First-principles data

- Lu2C [Fd-3m]: r2SCAN+D4 volumetric mass density 9.84 g cm⁻³, signed distance to the hull of all other phases (positive above) 8 meV/atom, N(E_F) 0.50 per eV per atom
- Sc4BiSb3 [Pm-3m]: r2SCAN+rVV10 volumetric mass density 6.12 g cm⁻³, signed distance to the hull of all other phases (positive above) 7 meV/atom, atomisation energy per atom 4.53 eV atom⁻¹, N(E_F) 0.15 per eV per atom